compound & symmetry & functional & result \\
\hline
ZnIn$_2$Te$_3$S & P1 & r2SCAN+rVV10 & EFG tensor eigenvalue V$_{zz}$ for Zn -1.69 ×10²¹ V/m²; (V$_{xx}$ − V$_{yy}$)/V$_{zz}$ at the Zn site 0.25; Zn quadrupolar coupling constant C$_Q$ (absolute value) 4.97 MHz; highest NQR transition frequency for Zn 1.47 MHz; EFG tensor eigenvalue V$_{zz}$ for S -9.24 ×10²¹ V/m²; (V$_{xx}$ − V$_{yy}$)/V$_{zz}$ at the S site 0.33 \\
PtZnGa & P42/mmc & r²SCAN & EFG tensor eigenvalue V$_{zz}$ for Zn 0.47 ×10²¹ V/m²; (V$_{xx}$ − V$_{yy}$)/V$_{zz}$ at the Zn site 0.00; Zn quadrupolar coupling constant C$_Q$ (absolute value) 1.39 MHz; highest NQR transition frequency for Zn 0.417 MHz; EFG tensor eigenvalue V$_{zz}$ for Ga 0.72 ×10²¹ V/m²; (V$_{xx}$ − V$_{yy}$)/V$_{zz}$ at the Ga site 0.00 \\
TiW$_2$Ir$_9$ & P4/mmm & r²SCAN & EFG tensor eigenvalue V$_{zz}$ for Ti 0.47 ×10²¹ V/m²; (V$_{xx}$ − V$_{yy}$)/V$_{zz}$ at the Ti site 0.00; Ti quadrupolar coupling constant C$_Q$ (absolute value) 2.79 MHz; highest NQR transition frequency for Ti 0.597 MHz \\
La2H4Se & R-3m & r²SCAN & EFG tensor eigenvalue V$_{zz}$ for La 6.26 ×10²¹ V/m²; (V$_{xx}$ − V$_{yy}$)/V$_{zz}$ at the La site 0.00; La quadrupolar coupling constant C$_Q$ (absolute value) 31.2 MHz; highest NQR transition frequency for La 6.68 MHz; EFG tensor eigenvalue V$_{zz}$ for Se 1.11 ×10²¹ V/m²; (V$_{xx}$ − V$_{yy}$)/V$_{zz}$ at the Se site 0.00 \\
Na$_4$NpO$_5$ & I4/m & r2SCAN+U & EFG tensor eigenvalue V$_{zz}$ for Na 1.37 ×10²¹ V/m²; (V$_{xx}$ − V$_{yy}$)/V$_{zz}$ at the Na site 0.18; Na quadrupolar coupling constant C$_Q$ (absolute value) 3.44 MHz; highest NQR transition frequency for Na 1.73 MHz \\
Ca$_6$Ge$_2$NS & P2$_1$/c & r2SCAN+rVV10 & EFG tensor eigenvalue V$_{zz}$ for Ge 5.23 ×10²¹ V/m²; (V$_{xx}$ − V$_{yy}$)/V$_{zz}$ at the Ge site 0.69; Ge quadrupolar coupling constant C$_Q$ (absolute value) 24.8 MHz; highest NQR transition frequency for Ge 3.96 MHz; EFG tensor eigenvalue V$_{zz}$ for N 0.39 ×10²¹ V/m²; (V$_{xx}$ − V$_{yy}$)/V$_{zz}$ at the N site 0.75 \\
GaTe & C2/m & r2SCAN+rVV10 & EFG tensor eigenvalue V$_{zz}$ for Ga -8.00 ×10²¹ V/m²; (V$_{xx}$ − V$_{yy}$)/V$_{zz}$ at the Ga site 0.10; Ga quadrupolar coupling constant C$_Q$ (absolute value) 33.1 MHz; highest NQR transition frequency for Ga 16.6 MHz; EFG tensor eigenvalue V$_{zz}$ for Te -8.61 ×10²¹ V/m²; (V$_{xx}$ − V$_{yy}$)/V$_{zz}$ at the Te site 0.86 \\
C$_{22}$H$_{14}$Cl$_2$F$_4$N$_6$O$_2$Zn & C2 & r2SCAN+rVV10 & EFG tensor eigenvalue V$_{zz}$ for Zn -3.50 ×10²¹ V/m²; (V$_{xx}$ − V$_{yy}$)/V$_{zz}$ at the Zn site 0.04; Zn quadrupolar coupling constant C$_Q$ (absolute value) 10.3 MHz; highest NQR transition frequency for Zn 3.10 MHz; EFG tensor eigenvalue V$_{zz}$ for O -15.4 ×10²¹ V/m²; (V$_{xx}$ − V$_{yy}$)/V$_{zz}$ at the O site 0.10 \\
Zr$_5$Al & P$\bar{6}$2m & r²SCAN & EFG tensor eigenvalue V$_{zz}$ for Al -0.54 ×10²¹ V/m²; (V$_{xx}$ − V$_{yy}$)/V$_{zz}$ at the Al site 0.00; Al quadrupolar coupling constant C$_Q$ (absolute value) 1.90 MHz; highest NQR transition frequency for Al 0.571 MHz \\
K$_2$CuCoCl$_6$ & P$\bar{1}$ & r2SCAN+U & EFG tensor eigenvalue V$_{zz}$ for K -0.47 ×10²¹ V/m²; (V$_{xx}$ − V$_{yy}$)/V$_{zz}$ at the K site 0.05; K quadrupolar coupling constant C$_Q$ (absolute value) 0.680 MHz; highest NQR transition frequency for K 0.340 MHz; EFG tensor eigenvalue V$_{zz}$ for Cu -11.8 ×10²¹ V/m²; (V$_{xx}$ − V$_{yy}$)/V$_{zz}$ at the Cu site 0.00 \\
Co(HSeO3)2·2H2O & P21/c & r2SCAN+U+rVV10 & EFG tensor eigenvalue V$_{zz}$ for Co -9.48 ×10²¹ V/m²; (V$_{xx}$ − V$_{yy}$)/V$_{zz}$ at the Co site 0.68; Co quadrupolar coupling constant C$_Q$ (absolute value) 96.3 MHz; highest NQR transition frequency for Co 19.6 MHz; EFG tensor eigenvalue V$_{zz}$ for Se -37.0 ×10²¹ V/m²; (V$_{xx}$ − V$_{yy}$)/V$_{zz}$ at the Se site 0.35 \\
CaRu$_2$P$_2$ & I4/mmm & r²SCAN & EFG tensor eigenvalue V$_{zz}$ for Ca -1.86 ×10²¹ V/m²; (V$_{xx}$ − V$_{yy}$)/V$_{zz}$ at the Ca site 0.00; Ca quadrupolar coupling constant C$_Q$ (absolute value) 1.83 MHz; highest NQR transition frequency for Ca 0.393 MHz; EFG tensor eigenvalue V$_{zz}$ for Ru 2.55 ×10²¹ V/m²; (V$_{xx}$ − V$_{yy}$)/V$_{zz}$ at the Ru site 0.00 \\